First-principles data

## heavily silicon-doped GaAlAs2 (P-4m2) with 12.5% gallium-site substitution (1.4×10²¹ cm⁻³), chemically ordered alloy, periodic neutral impurities, r2SCAN lattice of the undoped host, spin-orbit coupling neglected
LAK on r2SCAN geometries results
remark: the same calculation in HSE06 missed its lab check; the sampled k-points may miss some valleys
rise of the absorption edge (undoped host with as many electrons in jellium): 0.366 eV
optical effective mass (undoped host with as many electrons in jellium): 0.386 m_e
unscreened plasma energy (undoped host with as many electrons in jellium): 2.21 eV

## GaAlAs2 (P-4m2) with Be on 12.5% of the Al sites (1.4×10²¹ cm⁻³), ordered alloy, periodic array of neutral dopants, at the undoped r2SCAN lattice, no spin-orbit coupling
LAK on r2SCAN geometries results
remark: the same calculation in HSE06 missed its lab check
rise of the absorption edge (undoped host with as many holes in rigid bands): 0.330 eV
optical effective mass (undoped host with as many holes in rigid bands): 0.526 m_e
unscreened plasma energy (undoped host with as many holes in rigid bands): 1.89 eV

## MgZnO2 (Pmc21) with Ce on 6.25% of the Zn sites (1.3×10²¹ cm⁻³), ordered alloy, periodic array of neutral dopants, at the undoped r2SCAN lattice, no spin-orbit coupling
r2SCAN results
remark: the same calculation in HSE06 missed its lab check; dopant states pin the Fermi level, so the carrier count is an estimate
rise of the absorption edge (undoped host with as many electrons in rigid bands): 1.018 eV
optical effective mass (undoped host with as many electrons in rigid bands): 0.488 m_e
unscreened plasma energy (undoped host with as many electrons in rigid bands): 1.78 eV

## P6₃mc phase of ZnO with 1.39% of its oxygen atoms replaced by hydrogen (5.9×10²⁰ cm⁻³), neutral dopants in a periodic supercell, undoped r2SCAN lattice parameters, without SOC
r2SCAN results
remark: the same calculation in HSE06 missed its lab check
rise of the absorption edge (undoped host with as many electrons in rigid bands): 0.956 eV
optical effective mass (undoped host with as many electrons in rigid bands): 0.395 m_e
unscreened plasma energy (undoped host with as many electrons in rigid bands): 1.43 eV

## ZnTe (F-43m) with 6.25% of the Te atoms replaced by I (1.1×10²¹ cm⁻³), periodically repeated neutral impurity, at the pure host's r2SCAN+rVV10 lattice constants, SOC not included
TASK on r2SCAN geometries results
remark: the same calculation in HSE06 missed its lab check; the sampled k-points may miss some valleys
rise of the absorption edge (undoped host with as many electrons in jellium): 0.643 eV
optical effective mass (undoped host with as many electrons in jellium): 0.301 m_e
unscreened plasma energy (undoped host with as many electrons in jellium): 2.26 eV

## In2O3 (Ia-3) with H on 1.04% of the O sites (4.8×10²⁰ cm⁻³), periodic array of neutral dopants, at the undoped r2SCAN lattice, no spin-orbit coupling
LAK on r2SCAN geometries results
remark: the same calculation in HSE06 missed its lab check
rise of the absorption edge (undoped host with as many electrons in rigid bands): 0.821 eV
optical effective mass (undoped host with as many electrons in rigid bands): 0.335 m_e
unscreened plasma energy (undoped host with as many electrons in rigid bands): 1.40 eV